Computed values

[r2SCAN-D4/SMD//B3LYP-D4] the aqueous cleavage of the Ge-Si bond of Ge(OH)3-SiH3 (a cluster model of SiGe) by HF2⁻ with NH4⁺, 3 further explicit waters, etchant at 1 mol/L, its parts already together, a second alternative to the lowest path found, associative path (remark: this method missed its lab check; a structure keeps a stray imaginary mode; ωB97M-V's barriers for Ge and SiGe are far above those from measured etch rates): Gibbs energy barrier at 25 °C (largest rise from the reactants or any minimum reached first) = 154.0 kJ/mol
[PBE0-D3(BJ)/SMD//B3LYP-D4] HF attack on a SiF3-OSi(OH)3 cluster representing SiO2 with Si–O bond rupture in aqueous medium, etchant 1 mol dm⁻³, 1 additional explicit solvent water, associative mechanism (remark: this method missed its lab check; rough, as its top isn't a saddle): Gibbs energy barrier at 25 °C (largest rise from the reactants or any minimum reached first) = 40.6 kJ/mol, log10 of the Eyring rate per bond in s⁻¹ (25 °C, 1 mol/L of etchant) = 5.7
[PBE0-D3(BJ)/SMD//B3LYP-D4] SiH3-SiH3 silicon cluster model with its Si-Si bond oxidized by H2O2 in aqueous solution, one-step oxidation at an etchant concentration of 1 mol/L, without further explicit waters (remark: this method missed its lab check; another saddle is lower in this method): Gibbs energy barrier at 25 °C (largest rise from the reactants or any minimum reached first) = 162.7 kJ/mol, log10 of the Eyring rate per bond in s⁻¹ (25 °C, 1 mol/L of etchant) = -15.7
[DLPNO-CCSD(T)/CBS//B3LYP-D4 plus ωB97M-V/SMD solvation] the aqueous oxidation of the Si-H bond of Si(SiH3)2(OH)-H (a cluster model of silicon) by H2O2 with F⁻, 3 further explicit waters, etchant at 1 mol/L, its parts already together, an alternative to the lowest path found, multistep oxidation (remark: this method missed its lab check): Gibbs energy barrier at 25 °C (largest rise from the reactants or any minimum reached first) = 92.4 kJ/mol
[LC-ωPBE-D3(BJ)/SMD//B3LYP-D4] cleavage of Hf-O in Hf(OH)3-OZr(OH)3 (cluster model for doped/mixed HfO2) by HCl, in water, 3 extra explicit H2O, [preassociated etchant] = 1 M, via initial coordination of the entering group to the metal (remark: this method missed its lab check; the metal has fewer neighbors than in many solids, so may react far more easily than its film; the metal may hold too few waters; ωB97M-V's barriers on metals are below measured ones; forms with a further bridge, which can be much lower, were left out): Gibbs energy barrier at 25 °C (largest rise from the reactants or any minimum reached first) = 57.8 kJ/mol, log10 of the Eyring rate per bond in s⁻¹ (25 °C, 1 mol/L of preassociated etchant) = 2.7
[ωB97M-V/SMD//B3LYP-D4] aqueous reaction in which a water molecule cleaves the B-O bond of B(OH)2-OSi(OH)3 (model cluster for borosilicate glass), no added explicit water, 1 mol L⁻¹ etchant, direct reaction path bypassing any adduct (remark: this method missed its lab check): Gibbs energy barrier at 25 °C (largest rise from the reactants or any minimum reached first) = 140.3 kJ/mol, log10 of the Eyring rate per bond in s⁻¹ (25 °C, in pure water) = -11.8
[ωB97M-V/C-PCM//B3LYP-D4] HF2⁻-mediated Si–O bond scission in aqueous SiF3-OZr(OH)3 (a molecular model of zirconium silicate), 3 additional explicit water molecules, 1 M etchant, associative pathway, not the lowest path found (remark: this method missed its lab check; the metal has fewer neighbors than in many solids, so may react far more easily than its film; the metal may hold too few waters; forms with a further bridge, which can be much lower, were left out): Gibbs energy barrier at 25 °C (largest rise from the reactants or any minimum reached first) = 58.5 kJ/mol
[PBE0-D3(BJ)/SMD//B3LYP-D4] aqueous cleavage of the Ge-O bond of Ge(GeH3)2(OH)-OGeH3 (a cluster model of germanium's native oxide) by F⁻, 3 added explicit waters, c(etchant) = 1 mol/L, along the associative path (remark: this method missed its lab check): Gibbs energy barrier at 25 °C (largest rise from the reactants or any minimum reached first) = 76.0 kJ/mol, log10 of the Eyring rate per bond in s⁻¹ (25 °C, 1 mol/L of etchant) = -0.5
[LC-ωPBE-D3(BJ)/SMD//B3LYP-D4] HCl attack on a GaF2(H2O)-NHGa(OH)2(H2O) cluster representing GaN with Ga–N bond rupture in aqueous medium, 3 extra explicit H2O, [preassociated etchant] = 1 M, via initial coordination of the entering group to the metal (remark: this method missed its lab check; the metal has fewer neighbors than in many solids, so may react far more easily than its film; the metal may hold too few waters; ωB97M-V's barriers on metals are below measured ones; forms with a further bridge, which can be much lower, were left out): Gibbs energy barrier at 25 °C (largest rise from the reactants or any minimum reached first) = 69.1 kJ/mol, log10 of the Eyring rate per bond in s⁻¹ (25 °C, 1 mol/L of preassociated etchant) = 0.7
[r2SCAN-D4/SMD//B3LYP-D4] Cd-Se bond oxidation in an aqueous medium with H2O2 as the oxidizing agent (CdSe represented by a Cd(OH)(H2O)2-SeH cluster), 3 further explicit waters, etchant at 1 mol/L, a second alternative to the lowest path found, multistep oxidation (remark: this method missed its lab check; the vibrations don't confirm a saddle; the metal has fewer neighbors than in many solids, so may react far more easily than its film; the metal may hold too few waters; ωB97M-V's barriers on metals are below measured ones): Gibbs energy barrier at 25 °C (largest rise from the reactants or any minimum reached first) = 63.7 kJ/mol
[DLPNO-CCSD(T)/CBS//B3LYP-D4 plus ωB97M-V/SMD solvation] aqueous cleavage of the Si-P bond of Si(OH)3-PH2 (a cluster model of phosphorus-doped silicon) by HF, 3 added explicit waters, c(etchant) = 1 mol/L, along the associative path (remark: this method missed its lab check): Gibbs energy barrier at 25 °C (largest rise from the reactants or any minimum reached first) = 71.1 kJ/mol, log10 of the Eyring rate per bond in s⁻¹ (25 °C, 1 mol/L of etchant) = 0.3
[LC-ωPBE-D3(BJ)/SMD//B3LYP-D4] HF2⁻-mediated Hf–O bond breaking with NH4⁺ participation in the HfO2 model compound Hf(OH)3-OHf(OH)3 in water, +3 explicit H2O, 1 M etchant in already associated form, alternative to the lowest route found, entering ligand binds the metal first (remark: this method missed its lab check; the metal has fewer neighbors than in many solids, so may react far more easily than its film; the metal may hold too few waters; ωB97M-V's barriers on metals are below measured ones; forms with a further bridge, which can be much lower, were left out): Gibbs energy barrier at 25 °C (largest rise from the reactants or any minimum reached first) = 52.1 kJ/mol
[ωB97M-V/SMD//B3LYP-D4] aqueous reaction between H3PO4 and Si(OH)F2-CH2SiH3 (a cluster analogue of SiC or SiCO) that breaks the Si–C linkage, 3 added explicit waters, c(etchant) = 1 mol/L, along the associative path (remark: this method missed its lab check): Gibbs energy barrier at 25 °C (largest rise from the reactants or any minimum reached first) = 164.0 kJ/mol, log10 of the Eyring rate per bond in s⁻¹ (25 °C, 1 mol/L of etchant) = -15.9, log10 of the second-order Eyring rate constant per bond in L mol⁻¹ s⁻¹ (25 °C, dilute limit) = -15.9
[r2SCAN-D4/SMD//B3LYP-D4] Si-Ge bond oxidation in an aqueous medium with H2O2 as the oxidizing agent (SiGe represented by a Si(GeH3)(OH)2-GeH3 cluster), with 2 extra water molecules treated explicitly, 1 mol L⁻¹ etchant, oxidation via a multistep mechanism (remark: this method missed its lab check; a lower path may exist; ωB97M-V's barriers for Ge and SiGe are far above those from measured etch rates): Gibbs energy barrier at 25 °C (largest rise from the reactants or any minimum reached first) = 85.8 kJ/mol, log10 of the Eyring rate per bond in s⁻¹ (25 °C, 1 mol/L of etchant) = -2.2
[r2SCAN-D4/SMD//B3LYP-D4] aqueous HF/H3O⁺ cleavage of the Si-H bond in Si(OH)3-H, microsolvated by 3 additional H2O, c(preassociated etchant) = 1 mol/L, associative path (remark: this method missed its lab check): Gibbs energy barrier at 25 °C (largest rise from the reactants or any minimum reached first) = 59.9 kJ/mol, log10 of the Eyring rate per bond in s⁻¹ (25 °C, 1 mol/L of preassociated etchant) = 2.3
[PBE0-D3(BJ)/SMD//B3LYP-D4] acid hydrolysis of the Si–O bond in the SiO2 cluster model Si(OSiH3)(OH)2-OSiH3 by aqueous H3O⁺, 2 added explicit waters, c(etchant) = 1 mol/L, along the associative path (remark: this method missed its lab check; probably too high, as the hydronium must stay beside the bond): Gibbs energy barrier at 25 °C (largest rise from the reactants or any minimum reached first) = 86.5 kJ/mol, log10 of the Eyring rate per bond in s⁻¹ (25 °C, 1 mol/L of etchant) = -2.4